Computed values

Crystal  System  Theory  Remark  Initial-state Ge 2p binding-energy shift caused by the defect (one atom 3.1 Å from the defect's centre) [eV]  Initial-state O 1s binding-energy shift caused by the defect (one atom 3.4 Å from the defect's centre) [eV]  Initial-state Si 2p binding-energy shift caused by the defect (one atom 3.4 Å from the defect's centre) [eV]  Initial-state O 1s binding-energy shift caused by the defect (one atom 3.7 Å from the defect's centre) [eV]  Initial-state O 1s binding-energy shift caused by the defect (one atom 3.9 Å from the defect's centre) [eV]  Initial-state Si 2p binding-energy shift caused by the defect (one atom 3.9 Å from the defect's centre) [eV]
film of SiO2 on (001) Si0.5Ge0.5 fully strained to Si  O vacancy (charge 0; 0.7 Å into the amorphous SiO2 from the interface; nearest its centre are Si at 1.3 Å, Si at 1.4 Å and O at 2.4 Å) in a stack  PBEsol on HSE06 geometries  atoms' shifts narrowly missed their lab check; one small model of the interface; the alloy is an ordered stand-in  0.09  0.06  0.10  0.05  0.03  -0.01